a free pair of neutral beryllium and nickel atoms (lowest electronic state found, head-on collision, by centre-of-mass energy) was studied in scalar-relativistic ωB97M-V (remark: not checked against measurements), where its distance of closest approach at 1 eV equals 1.395 Å, its distance of closest approach at 3 eV equals 1.271 Å, its distance of closest approach at 10 eV equals 1.071 Å, its distance of closest approach at 30 eV equals 0.867 Å, its distance of closest approach at 100 eV equals 0.654 Å and its distance of closest approach at 300 eV equals 0.4663 Å.